Calculated properties

GGA-PBE predicts that Ta<sub>2</sub>NbN<sub>3</sub> [Pmc2<sub>1</sub>, orthorhombic] has a maximum first-shell N–neighbour separation r<sub>max</sub> of 2.187 angstrom. GGA-PBEsol predicts that ScInAl<sub>4</sub>N<sub>6</sub> [Cm, monoclinic] (+0.75% isotropic strain within the (010) plane) has a maximum first-shell N–neighbour separation r<sub>max</sub> of 2.191 angstrom and an out-of-plane strain normal to (010) of -0.599 %. GGA-PBEsol predicts that TaNO [C2/m, monoclinic] (+0.75% [010] uniaxial strain) has a maximum first-shell N–neighbour separation r<sub>max</sub> of 2.190 angstrom and an average Poisson strain of -0.224 %. GGA-PBEsol predicts that Co3Ni3Cd2N2 [Pmmm] (+1.5% uniaxial strain along [100]) has a maximum first-shell N–neighbour separation r<sub>max</sub> of 1.917 angstrom and an average Poisson strain of -0.431 %. GGA-PBE gives In<sub>2</sub>Ga<sub>2</sub>AlN<sub>5</sub> [C222<sub>1</sub>, orthorhombic] (-0.5% [010] uniaxial strain) a maximum first-shell N–neighbour separation r<sub>max</sub> of 2.160 angstrom and an average Poisson strain of 0.184 %. DFT-LDA gives GaB2N2As [Cm] (+1.2% biaxial strain in the (001) plane) a maximum first-shell N–neighbour separation r<sub>max</sub> of 1.783 angstrom and an out-of-plane strain normal to (001) of -0.757 %. GGA-PBE gives ordered Ge<sub>1.5</sub>Si<sub>1.5</sub>N<sub>4</sub> [C2, monoclinic] (+0.75% isotropic strain within the (010) plane) a maximum first-shell N–neighbour separation r<sub>max</sub> of 1.894 angstrom and an out-of-plane strain normal to (010) of -0.796 %. GGA-PBEsol predicts that In<sub>2</sub>GaAl<sub>3</sub>N<sub>6</sub> [Cm, monoclinic] (-2.25% isotropic strain within the (001) plane) has a maximum first-shell N–neighbour separation r<sub>max</sub> of 2.150 angstrom and an out-of-plane strain normal to (001) of 1.888 %. r2SCAN meta-GGA gives Ti2NbVN4 [Pmmm] a maximum first-shell N–neighbour separation r<sub>max</sub> of 2.176 angstrom. rev-vdW-DF2 gives boron nitride [Fmm2, orthorhombic] a maximum first-shell N–neighbour separation r<sub>max</sub> of 1.449 angstrom. GGA-PBEsol gives C1 N2 Ta2 W1 [Amm2] (ε_biax = +2.4% in the (100) plane) a maximum first-shell N–neighbour separation r<sub>max</sub> of 2.243 angstrom and an out-of-plane strain normal to (100) of -0.814 %. GGA-PBE gives GeSi<sub>2</sub>N<sub>4</sub> [P2<sub>1</sub>/m, monoclinic] (+0.5% isotropic strain within the (100) plane) a maximum first-shell N–neighbour separation r<sub>max</sub> of 1.866 angstrom and an out-of-plane strain normal to (100) of -0.366 %. rVV10 gives AlBN<sub>2</sub> [Amm2, orthorhombic] a maximum first-shell N–neighbour separation r<sub>max</sub> of 1.715 angstrom. GGA-PBE gives Sc<sub>4</sub>In<sub>3</sub>N<sub>7</sub> [C2/m, monoclinic] (-1% [010] uniaxial strain) a maximum first-shell N–neighbour separation r<sub>max</sub> of 2.370 angstrom and an average Poisson strain of 0.296 %.